Simulation summary

LiNi2Si (Fm-3m) | r2SCAN with the coupling to phonons | electronic heat capacity coefficient γ_el (r2SCAN functional) 6.47 mJ/(mol K²)
FeRuO₄ (P2₁/c, no. 14) | r2SCAN+U | largest atomic magnetic moment 3.92 μB | μ_0M 0.00 T | energy change from FM to the most stable non-FM ordering -46 meV per magnetic atom
RbAcW₂O₈ (I4̄, no. 82) | HSE06 | mean atomic volume 16.3 Å^3/atom
Sr₂RhH₅ (I4mm, no. 107) | r²SCAN | H Bader charge -0.48 e
6H-RbMgH₃ | G0W0 with the Bethe-Salpeter equation (from r2SCAN) | G0W0-BSE energy of the first direct exciton 5.13 eV | calculated E_b of the optical-gap exciton 0.52 eV
AlB4O6N (P63mc) | r²SCAN | density ρ 3.31 g/cc | energy relative to competing phases -48 meV/atom | cohesive energy 6.76 eV atom⁻¹
BiCdO₂Cl (P2₁/m, no. 11) | HSE06+D3 | net spin moment 0.00 μB per atom
L12-ordered CrPt₃ | PBE | ΔE_f -0.25 eV atom⁻¹
ErTaO4 (P2/c) | r²SCAN (remark: 4f moments left out) | net spin moment 0.00 μB per atom
CoNbI₆ (Pc, no. 7), transition: Curie | r2SCAN+U | energy of the disordered local moment (DLM) state above the ordered state 19 meV per spin | fraction of the local moment magnitude retained in the spin-disordered state 100 % | change in pressure from ordered to disordered local moments 0.1 GPa
Li2MnF4 (I4/mmm) | PBE | density ρ 3.05 g/cc | energy relative to competing phases 66 meV/atom | cohesive energy 4.30 eV atom⁻¹
V2CAs (P63/mmc) | r²SCAN | G 130 GPa | elastic modulus 324 GPa